{"formula": "hexagonal AlTi2C", "sg": "P63/mmc, no. 194", "case": "Li-for-Ti substitution (Li_{Ti})", "xc": "r²SCAN", "remark": "a structure wasn't relaxed in its final electronic state", "Bader charge on Li [e]": 0.85, "Li magnetic moment [μB]": 0, "Ω_rel [Å3]": 1.0, "shortest lithium-carbon distance [Å]": 2.17}